First-principles data

Task: estimate the GGA-PBEsol result for SrLa2Sn2(100) in P4/mbm (13.5 Å film).
Answer: work function Φ 3.6 eV

Q: What does rev-vdW-DF2 give for the point defect V_Pb[0] (site 1 of 4) in Pb6CdSnS8 in P2/m (32-atom cell)?
A: The calculated ε(lowest unoccupied) − ε(highest occupied) is 0.151 eV.

Q: What does r²SCAN give for Sc4Ni3In in C2/m?
A: The average volume per atom is 17 A^3/atom.

Task: estimate the HISS result for Ag2Zn8Ga(001) in C2/m (19.0 Å film).
Answer: mean density of states in a window of roughly ±0.2 eV centred on EF 0.224 states/eV per atom

Q: What does HSE give for Ti5AlPb2 in I4/mcm?
A: The mean density of states in a window of roughly ±0.4 eV centred on EF is 0.722 states/eV per atom.

Q: What does rVV10 give for an ultrathin sheet of ZrS2 in R-3m (2 layers)?
A: The EA is 5.5 eV.

Q: What does r2SCAN+rVV10 give for a sheet of Ge4Se3Te in P21/m (1 layer)?
A: The IP is 4.6 eV.

Task: estimate the PET-OMAD-S (machine-learned potential) result for Ba2Sr2SeTe3 in Cmmm.
Answer: bulk modulus K 35 GPa

Q: What does MS0 give for CaGeO3(001) in C2/c (5.4 Å film) (remark: doubtful: it includes the strain energy of another functional's geometry)?
A: The surface energy γ is 0.9 J/m^2.

Q: What does GGA-PBEsol give for the point defect As_Sb (4-fold site) in Ba2Cu4GeSb3 in C222 (1 in 9)?
A: The mean density of states in a window of roughly ±0.4 eV centred on EF is 0.345 states/eV per atom.

Task: estimate the r2SCAN+rVV10 result for ZrTiNi2Ge2 in R3m.
Answer: hole conductivity effective mass (directional harmonic mean) 0.667 m0

Q: What does r2SCAN+rVV10+SOC give for the point defect Ga_Al (4-fold site) in Sr2Pt4CuAl3 in P-4m2 (1 in 12)?
A: The mean density of states in a window of roughly ±0.4 eV centred on EF is 0.429 states/eV per atom.

Task: estimate the HSE result for Na3LaCl6(11-20) in R-3 (10.5 Å film).
Answer: calculated E_gap 5.7 eV

Q: What does r2SCAN0 give for SrPb3Ti4O12 in Amm2?
A: The calculated maximum gap around the Fermi energy is 4.224 eV and the calculated ε(lowest unoccupied) − ε(highest occupied) is 4.224 eV.

Task: estimate the HSE result for alpha-Ga4GeO8.
Answer: calculated maximum gap around the Fermi energy 4.248 eV and calculated ε(lowest unoccupied) − ε(highest occupied) 4.248 eV

Task: estimate the r2SCAN+D3(BJ)-ATM result for the point defect V_C[0] in CsCuC2 in P4_2/mmc (32-atom cell).
Answer: calculated maximum gap around the Fermi energy 1.457 eV and calculated ε(lowest unoccupied) − ε(highest occupied) 1.457 eV